## α-quartz SiO2, P_Si defect, μ_tot(q = 0) = 1 μB, μ_tot(q = -1) = 0 μB, q = -1 in a metastable atomic configuration
HSE06 results
remark: one charge is never the lowest (negative U); such values missed their lab check
Franck–Condon shift d_FC in charge state 0, from the geometry of charge state -1: 1.98 eV
Huang-Rhys parameter for charge state 0, from the relaxed geometry of charge state -1: 38
effective phonon frequency ħΩ for charge state 0 in the 0/-1 configuration coordinate diagram: 46 meV
Franck–Condon shift d_FC in charge state -1, from the geometry of charge state 0: 2.10 eV
Huang-Rhys parameter for charge state -1, from the relaxed geometry of charge state 0: 40
effective phonon frequency ħΩ for charge state -1 in the 0/-1 configuration coordinate diagram: 47 meV

## 4H-SiC, Ni_i defect, 4H structure with 1e20 cm⁻³ charge-neutral defects, mean over crystal directions
HSE06 (partly with r2SCAN force constants) + T-matrix and Boltzmann transport results
remark: the same calculation in r2SCAN missed its lab check; from a small supercell, whose images affect the defect strongly
suppression of the phonon thermal conductivity at 300 K: 56 %
thermal resistivity increment ΔW (300 K): 2.7 m K/kW

## surface-bound Ir(C2H4)(acac) on Ir(111), acac: acetylacetonate
RPBE//rev-vdW-DF2 results
remark: the same calculation in rev-vdW-DF2 missed its lab check
reaction energy to form it from solid iridium and gaseous CH4, H2O and H2: 9.34 eV

## amorphous gallium zinc oxide with an atomic Ga:Zn ratio of 1:2, Ga atom (bonded to 5 O; 3.76 Å from the defect) at interstitial H (charge +1; as a hydroxyl; nearest metals Zn at 2.5 Å, Zn at 2.5 Å, Zn at 2.7 Å, Zn at 2.9 Å and Zn at 3.2 Å)
LAK on r2SCAN geometries results
remark: such values missed their lab check; a learned potential made the glass; includes a lasting rearrangement of the glass
NQCC C_Q for Ga-71: -10.9 MHz

## Cu [Fm-3m], pair of S atoms, each substituting for Cu,, 108-atom host supercell
RPBE on rescaled r2SCAN geometries results
remark: not checked against measurements; the two sharing one site, which wasn't tried, may be lower; the interaction reaches far, so further shells and periodic images may matter; only an order of magnitude, with no vibrational entropy
common logarithm of the equilibrium pair formation constant at 100 °C (pairs over the product of unbound solutes, each normalised per host atom, at infinite dilution): 5.3
common logarithm of the equilibrium pair formation constant at 400 °C (pairs over the product of unbound solutes, each normalised per host atom, at infinite dilution): 3.3

## TiRe [Pm-3m]
r2SCAN + spin-orbit coupling results
remark: not checked against measurements
ballistic conductance per unit area across the (001) plane: 1.17 ×10¹⁵ S/m²
ballistic conductance per unit area across the (110) plane: 1.10 ×10¹⁵ S/m²
ballistic conductance per unit area across the (111) plane: 1.11 ×10¹⁵ S/m²
average Sharvin conductance per unit area over all plane orientations: 1.13 ×10¹⁵ S/m²

## titanium-doped In2O3 (Ia-3) containing 9.5×10²⁰ cm⁻³ of substitutional Ti_In (3.12% of that sublattice), neutral dopant in a periodic supercell, site coordinated by 6 O, undoped r2SCAN lattice parameters, site symmetry 2, without SOC
LAK on r2SCAN geometries results
remark: the same calculation in HSE06 missed its lab check; another form is close in energy, and other methods may prefer it
calculated change in E_g on adding as many electrons to the undoped host in jellium: -0.006 eV
optical gap widening in a charged cell of the undoped host with as many extra electrons and a uniform positive background: 1.180 eV
Drude effective mass of the pure host with as many conduction electrons on a homogeneous positive background: 0.392 m_0
Drude plasma frequency of the pristine host with the same electron concentration and a uniform compensating background: 1.83 eV

## amorphous 2:2:1 indium-gallium-zinc oxide, O atom (neighbours Ga at 1.91 Å (which has 4 O), Ga at 1.96 Å (5 O), Zn at 1.96 Å (5 O), Zn at 2.23 Å (3 O); 3.18 Å from the defect) at interstitial H (charge -1; as H on metal; nearest metals Zn at 1.6 Å, In at 2.0 Å, In at 3.3 Å, Ga at 3.4 Å and In at 3.6 Å)
LAK on r2SCAN geometries results
remark: such values missed their lab check; a learned potential made the glass; usually not the lowest form at this charge; includes a lasting rearrangement of the glass
¹⁷O NMR quadrupolar coupling parameter C_Q: 1.59 MHz
asymmetry η_Q of the quadrupole coupling tensor: 0.68

## octafluorocyclobutane adsorbed on bare amorphous InGaZnO4, 0.86 intact molecules per nm²
rev-vdW-DF2//r2SCAN+rVV10 results
remark: not checked against measurements; one small patch, and a learned potential made the glass
adsorption energy (negative if bound): -0.55 eV

## dissociation of adsorbed COOH into adsorbed COH and O on Mo(321)
rev-vdW-DF2 results
remark: this method missed its lab check
E_TS − E_IS, with the adsorbed reactant as initial state: 0.56 eV

## Si(001)–SiO2 interface model 2, Si atom (bonded to 1 H at 1.71 Å and 4 Si at 2.33 to 2.51 Å; bonded to the added H; 8.1 Å into the Si from the interface) at interstitial H (charge -1; 9.1 Å into the Si from the interface) in a stack
HSE06 results
remark: one small model of the interface
ground-state Si partial charge from intrinsic atomic orbitals: 0.07 e

## Si(100)-(2×1):F with one F per dimer atom, etch step F2(g) → F (on a further Si) + F (on the site's neighbour Si and the site's own Sn), with the surface's Si-Sn (the named bond) parted (the first reaction of F2 near the Sn-Si back bond of (*Si)2SnF2; once the site has reacted with 1 F2; Sn in place of the reacting Si atom), 1.18 nm² supercell
r2SCAN+rVV10 results
remark: this method missed its lab check on barriers; another bond may react more easily; the saddle may be that of another motion
reaction barrier measured from the adsorbed initial state: 0.02 eV
ΔE_TS vs. isolated reactants: -0.17 eV
reverse barrier: 5.68 eV
overall activation barrier ΔE‡ (largest uphill difference between any state and a subsequent one): 0.02 eV

## SiHF3/Ru(0001)
detailed balance with unit sticking on rev-vdW-DF2 results
remark: this method missed its lab check on binding energies
log10(k_des/s⁻¹) at 200 °C: 13.3
log10(k_des/s⁻¹) at 300 °C: 13.5
log10(k_des/s⁻¹) at 400 °C: 13.6

## the gas-phase reaction Al(CH3)3 + cyclo[NHSiH2NHSiH2] → Al(cyclo[NSiH2NHSiH2])(CH3)2 + CH4, second reactant: a molecular model of a silazane ring of two Si; surface modeled: silicon nitride
transition-state theory with Eckart tunneling on CCSD(T)//ωB97X-D3(BJ) results
remark: not checked against measurements; a structure keeps a stray imaginary mode
log10 of the high-pressure-limit rate constant (cm³ molecule⁻¹ s⁻¹) at 100 °C: -16.0
log10 of the high-pressure-limit rate constant (cm³ molecule⁻¹ s⁻¹) at 200 °C: -15.8
log10 of the high-pressure-limit rate constant (cm³ molecule⁻¹ s⁻¹) at 300 °C: -15.6
log10 of the high-pressure-limit rate constant (cm³ molecule⁻¹ s⁻¹) at 400 °C: -15.4

## gas-phase reaction SiCl3(NEt2) → SiHCl3 + EtN=CHMe
PBE0-D3(BJ) results
remark: not checked against measurements
ΔH(298 K) of reaction: 155.7 kJ/mol
molar reaction entropy Δ_rS_m at 298 K and 1 bar: 179 J/(mol K)

## gaseous SnO, name: tin monoxide
ωB97X-D3(BJ) results
Sn–O distance: 1.810 angstrom

## the reaction CH2OH* → HCHO* + H* on Al/Sc-terminated Al3Sc(111)
harmonic transition-state theory on RPBE//rev-vdW-DF2 results
log10 of the forward rate constant in s⁻¹ at 200 °C: 7.7
log10 of the forward rate constant in s⁻¹ at 300 °C: 8.5
log10 of the forward rate constant in s⁻¹ at 400 °C: 9.2
common logarithm of the rate constant of the back reaction in s⁻¹ per site, at 300 °C and unit coverages: 0.0

## two-atom system of uncharged Be and Tl in free space, state: lowest found, energy reference: free atoms
scalar-relativistic r2SCAN results
remark: not checked against measurements
interaction energy at a separation of 0.45 Å: 739.9 eV
interaction energy at a separation of 0.5 Å: 549.5 eV
interaction energy at a separation of 0.6 Å: 323.0 eV

## Nb(CH3)3Cl adsorbate on NbSi2(10-12), Si-terminated
rev-vdW-DF2 results
remark: some starts fell apart, so it may be short-lived
Bader net charge Q_ads: -0.87 e
work-function difference between the surface with and without the adsorbate, one adsorbate per 1.53 nm²: -0.41 eV
harmonic ν_max of the adsorbate: 3015 cm-1

## amorphous HfO2 with 6.7 OH per nm², reaction O-H* + MoOF4 → O-MoOF3* + HF, 1.19 nm² cell
rev-vdW-DF2//r2SCAN+rVV10 results
remark: not checked against measurements; one patch of a glass that a learned potential made
reaction energy to the adsorbed products, relative to the separated reactants: -1.18 eV
E(separated products) − E(separated reactants): -0.53 eV
ΔE_r for non-interacting reactants going to non-interacting products, with the surface annealed: -1.17 eV
desorption energy of the gaseous by-product: 0.66 eV

## reactant complex of the gas-phase oxidative addition CoCp(CO) + H2O → CoHCp(OH)(CO), triplet spin state
ωB97M-V//ωB97X-D3(BJ) results
remark: not checked against measurements
relative enthalpy at 298 K (vs. separated reactants): -31.7 kJ/mol

## Ge [Fd-3m], cleavage through a sheet of interstitial H in the (111) plane, 7.16 H per nm² or 1 per primitive cell of the plane, neutral cell, cut between atomic planes 2.46 Å apart
PBEsol on rescaled r2SCAN geometries results
remark: not checked against measurements; the guests' form in the crystal is probably only metastable
change in relaxed work of separation per H atom (bulk-to-surface segregation energy, negative if embrittling): -1.78 eV
relative shift of the relaxed separation work from the pure-crystal value: -84.3 %
ideal work of separation to form two relaxed surfaces: 0.381 J/m^2

## La(Hf) substitutional point defect at the 180° domain wall with (010) wall plane in FE orthorhombic Pca2_1 HfO2, with the tetragonal pattern kept and the polar layers in register, at -1% biaxial strain across the polar axis, charge -1, defect at (0, 0, 0) of the non-polar parent's cell, one defect per 53 Å² of wall, wall moving with oxygen staying in its cation tetrahedron
r2SCAN+rVV10 results
remark: not checked against measurements
activation energy for motion of an equal area of pristine domain wall: 0.213 eV

## gas-phase DEA channel Mo(C6H6)(CO) + e⁻ → Mo(C6H6)⁻ + CO
B2GP-PLYP-D3(BJ)//ωB97X-D3(BJ) results
remark: not checked against measurements
thermochemical threshold E_th(0 K): 1.58 eV